Relaxed structures from a DFT study of a neutral Al atom on Si's site in clean Si(001)-2×1, strained by −1.5% in its plane

They can include metastable forms and reference structures, such as a clean host or a free molecule. Learned potentials proposed many of the starting structures, and made any amorphous part.

A slab (AlH32Si223, net moment 0.8 μB), relaxed in r2SCAN+rVV10 with the first 64 atoms held:
256
Lattice="15.1441 0 0 0 15.1441 0 0 0 32.5" pbc="T T F"
H 1.122 1.893 6
H 2.664 1.893 6
H 4.908 1.893 6
H 6.45 1.893 6
H 8.694 1.893 6
H 10.236 1.893 6
H 12.48 1.893 6
H 14.022 1.893 6
H 1.122 5.679 6
H 2.664 5.679 6
H 4.908 5.679 6
H 6.45 5.679 6
H 8.694 5.679 6
H 10.236 5.679 6
H 12.48 5.679 6
H 14.022 5.679 6
H 1.122 9.465 6
H 2.664 9.465 6
H 4.908 9.465 6
H 6.45 9.465 6
H 8.694 9.465 6
H 10.236 9.465 6
H 12.48 9.465 6
H 14.022 9.465 6
H 1.122 13.251 6
H 2.664 13.251 6
H 4.908 13.251 6
H 6.45 13.251 6
H 8.694 13.251 6
H 10.236 13.251 6
H 12.48 13.251 6
H 14.022 13.251 6
Si 0 1.893 6.98
Si 3.786 1.893 6.98
Si 7.572 1.893 6.98
Si 11.358 1.893 6.98
Si 0 5.679 6.98
Si 3.786 5.679 6.98
Si 7.572 5.679 6.98
Si 11.358 5.679 6.98
Si 0 9.465 6.98
Si 3.786 9.465 6.98
Si 7.572 9.465 6.98
Si 11.358 9.465 6.98
Si 0 13.251 6.98
Si 3.786 13.251 6.98
Si 7.572 13.251 6.98
Si 11.358 13.251 6.98
Si 0 0 8.354
Si 3.786 0 8.354
Si 7.572 0 8.354
Si 11.358 0 8.354
Si 0 3.786 8.354
Si 3.786 3.786 8.354
Si 7.572 3.786 8.354
Si 11.358 3.786 8.354
Si 0 7.572 8.354
Si 3.786 7.572 8.354
Si 7.572 7.572 8.354
Si 11.358 7.572 8.354
Si 0 11.358 8.354
Si 3.786 11.358 8.354
Si 7.572 11.358 8.354
Si 11.358 11.358 8.354
Si 1.893 0.002 9.725
Si 5.679 0.004 9.732
Si 13.251 -0.001 9.732
Si 1.893 3.79 9.725
Si 5.673 3.785 9.723
Si 9.473 3.775 9.713
Si 13.251 3.787 9.733
Si 1.893 7.574 9.726
Si 5.679 7.575 9.732
Si 9.466 7.569 9.725
Si 13.251 7.571 9.733
Si 1.893 11.358 9.725
Si 5.671 11.369 9.72
Si 9.47 11.36 9.716
Si 13.25 11.355 9.733
Si 9.466 15.14 9.725
Si 1.895 1.896 11.096
Si 5.682 1.897 11.114
Si 9.466 1.89 11.099
Si 13.253 1.893 11.109
Si 1.899 5.682 11.101
Si 5.683 5.671 11.101
Si 9.471 5.658 11.081
Si 13.251 5.679 11.114
Si 1.892 9.467 11.099
Si 5.673 9.485 11.095
Si 9.462 9.472 11.088
Si 13.244 9.463 11.115
Si 9.463 13.247 11.101
Si 13.25 13.25 11.11
Si 1.893 13.252 11.096
Si 5.679 13.254 11.113
Si 7.589 5.64 12.434
Si 7.569 9.505 12.434
Si 0.01 1.894 12.479
Si 3.78 1.899 12.48
Si 7.583 1.887 12.484
Si 11.353 1.893 12.479
Si 0.011 5.681 12.48
Si 3.787 5.69 12.482
Si 11.347 5.682 12.481
Si 0.004 9.464 12.48
Si 3.779 9.466 12.48
Si 11.34 9.456 12.484
Si 11.35 13.247 12.48
Si 0.007 13.251 12.479
Si 3.777 13.255 12.48
Si 7.578 13.256 12.485
Si 7.596 3.785 13.849
Si 0.01 0 13.855
Si 3.77 0.005 13.855
Si 7.582 0 13.862
Si 11.342 -0.001 13.855
Si 0.021 3.787 13.855
Si 3.783 3.794 13.855
Si 11.352 3.787 13.855
Si 0.008 7.572 13.858
Si 3.759 7.579 13.869
Al 7.588 7.57 13.872
Si 11.345 7.568 13.872
Si 0.016 11.357 13.856
Si 3.777 11.36 13.856
Si 7.586 11.358 13.851
Si 11.346 11.353 13.855
Si 5.674 0.006 15.207
Si 13.247 0 15.205
Si 5.692 3.801 15.202
Si 13.259 3.786 15.205
Si 13.252 7.57 15.204
Si 5.683 11.356 15.206
Si 13.254 11.356 15.205
Si 1.889 0.003 15.258
Si 1.903 3.79 15.257
Si 9.474 3.791 15.259
Si 1.879 7.577 15.257
Si 5.625 7.589 15.251
Si 9.508 7.561 15.316
Si 9.467 11.345 15.257
Si 1.897 11.361 15.258
Si 9.463 15.142 15.26
Si 1.896 1.897 16.643
Si 5.681 1.904 16.569
Si 9.47 1.895 16.643
Si 13.255 1.893 16.57
Si 1.9 5.683 16.645
Si 5.672 5.686 16.583
Si 13.255 5.678 16.572
Si 1.893 9.469 16.647
Si 5.655 9.474 16.595
Si 13.249 9.464 16.572
Si 9.466 13.243 16.642
Si 13.251 13.25 16.569
Si 1.893 13.254 16.644
Si 5.677 13.252 16.569
Si 9.497 5.671 16.672
Si 9.483 9.463 16.664
Si 3.826 1.897 17.983
Si 7.538 1.899 17.979
Si 11.401 1.889 17.984
Si 15.11 1.896 17.983
Si 3.824 5.674 17.996
Si 7.541 5.681 17.979
Si 11.415 5.66 18.007
Si 15.112 5.678 17.982
Si 3.811 9.485 18.007
Si 7.534 9.468 17.98
Si 11.405 9.474 18.002
Si 15.105 9.47 17.984
Si 11.397 13.248 17.983
Si 3.823 13.256 17.984
Si 7.535 13.251 17.979
Si 15.106 13.253 17.982
Si 3.87 0.004 19.358
Si 7.541 0.002 19.352
Si 15.113 0.001 19.357
Si 3.817 3.784 19.367
Si 7.494 3.791 19.358
Si 11.409 3.772 19.374
Si 15.065 3.787 19.361
Si 3.871 7.575 19.361
Si 7.542 7.574 19.355
Si 11.448 7.57 19.363
Si 15.113 7.573 19.355
Si 3.809 11.374 19.374
Si 7.489 11.359 19.358
Si 11.401 11.365 19.371
Si 15.06 11.362 19.361
Si 11.445 15.141 19.359
Si 1.922 0.003 20.616
Si 9.495 -0.001 20.612
Si 1.864 3.787 20.624
Si 9.442 3.783 20.615
Si 1.922 7.574 20.616
Si 9.496 7.571 20.614
Si 1.856 11.371 20.628
Si 9.437 11.359 20.615
Si 5.714 0.004 20.841
Si 13.287 -0.001 20.846
Si 5.652 3.788 20.843
Si 5.715 7.576 20.842
Si 13.289 7.572 20.847
Si 5.648 11.364 20.845
Si 13.231 3.778 20.857
Si 13.226 11.364 20.855
Si 1.895 1.893 21.97
Si 9.469 1.891 21.965
Si 1.897 5.682 21.971
Si 9.471 5.677 21.964
Si 1.894 9.469 21.964
Si 9.468 9.465 21.965
Si 1.89 13.261 21.98
Si 9.467 13.252 21.967
Si 5.684 1.896 22.256
Si 13.26 1.887 22.267
Si 5.684 5.683 22.257
Si 13.258 5.678 22.262
Si 5.682 9.469 22.256
Si 13.256 9.465 22.261
Si 5.682 13.256 22.259
Si 13.258 13.256 22.268
Si 3.689 1.79 23.519
Si 11.26 1.782 23.522
Si 0.11 1.995 23.529
Si 7.678 2.005 23.52
Si 0.106 5.563 23.529
Si 7.679 5.568 23.518
Si 3.691 5.8 23.524
Si 11.26 5.792 23.521
Si 3.686 9.363 23.516
Si 11.259 9.355 23.52
Si 0.107 9.572 23.522
Si 7.676 9.578 23.521
Si 0.102 13.14 23.541
Si 7.676 13.141 23.522
Si 3.69 13.374 23.527
Si 11.258 13.366 23.522
Si 8.568 0.001 24.263
Si 2.802 3.795 24.264
Si 10.373 3.788 24.266
Si 1 7.568 24.265
Si 8.568 7.573 24.26
Si 2.799 11.369 24.263
Si 10.369 11.36 24.262
Si 1.003 15.139 24.277
Si 3.218 0.011 25.024
Si 10.778 0.002 25.018
Si 0.59 3.781 25.02
Si 8.158 3.787 25.015
Si 3.212 7.583 25.017
Si 10.779 7.574 25.016
Si 0.589 11.351 25.022
Si 8.158 11.359 25.016
